Calculations on La2CuAlO6 in R-3 with an independent-particle absorption spectrum (r2SCAN+U) yield a theoretical maximum solar cell efficiency for a film 100 nm thick of 24.7 %.